MgHgTe2 (space group R3m) / DFT-r2SCAN / density ρ 5.758 g/cm3 / average nearest-neighbor distance ⟨dNN⟩ 2.812 angstrom / cell length a 4.624 angstrom / c-axis length 22.43 angstrom / mean Hg-site bond distance (CN = 4) 2.845 angstrom
MgGa2Te2Se2 (space group C2, No. 5) / DFT-PBEsol / formation energy -0.59 eV per atom
Ba2AuAs (space group Fm-3m, No. 225), cell parameters taken from Ba2AuSb / HISS+SOC / softest optical mode frequency at q = 0 (negative if unstable) 43.33 cm-1
CSi11 (space group P3m1, No. 156) / DFT-HSE06 / density of states within about 0.4 eV of the Fermi energy 0.026 states/eV per atom
HfTi2Os3Al6 (space group Imm2, No. 44) / PET-OMat-S (machine-learned potential) / volume 15.1 Å3/atom
Zr4PdAg (space group Cmmm, No. 65) / MACE-MPA-0 (machine-learned potential) / bulk modulus 117 GPa
CuAu-ordered CuInS2 (space group P-4m2, No. 115), biaxially strained by -0.5% in the (001) plane / DFT (LDA) / softest optical mode frequency at q = 0 (negative if unstable) 67.44 cm-1
Zr2MgAl (space group Cmmm, No. 65), cell parameters taken from Zr2ZnAl / N12-SX / density of states within about 0.2 eV of the Fermi energy 0.512 states/eV per atom
ordered CdSe0.6Te0.4 (space group R3m, No. 160), ε_[0001] = -0.75%, uniaxial / DFT-HSE06 / cell length a 4.472 angstrom / c-axis length 54.29 angstrom / density ρ 5.584 g/cm3 / average nearest-neighbor distance ⟨dNN⟩ 2.690 angstrom / minimum distance from Se to its nearest neighbors 2.649 angstrom / distance from Se to its farthest first-shell neighbor 2.700 angstrom
TaAl (space group Immm, No. 71) / AM05 / density of states within about 0.2 eV of the Fermi energy 0.688 states/eV per atom / mean Fermi velocity ⟨vF⟩ 4.722 10⁵ m/s
ordered RbSrAs0.5Sb0.5 (space group P4mm, No. 99), cell parameters taken from Rb2Ca2AsSb / DFT-HSE06 / average nearest-neighbor distance ⟨dNN⟩ 3.225 angstrom / mean Sr-site bond distance (CN = 4) 3.158 angstrom
GeSi3 (space group I-42d), +3% uniaxial strain along [100], other dimensions held / DFT-HSE06 / computed Eg 0.98 eV
Zn3Sb6Se2S (space group Cm, No. 8) / r²SCAN+D3(BJ) / volume 28.2 Å3/atom
Ni5AgSn2 (space group Amm2, No. 38) / DFT-HSE06 (remark: doubtful: it includes the strain energy of another functional's geometry) / formation energy -0.05 eV per atom
ordered Ge0.5Si1.5C3 (space group Cm, No. 8), at 10 GPa / DFT-HSE06 / density of states within about 0.2 eV of the Fermi energy 0.106 states/eV per atom
Sn2As2Te5 (space group Cm) / DFT-HSE06 / computed Eg 0.00 eV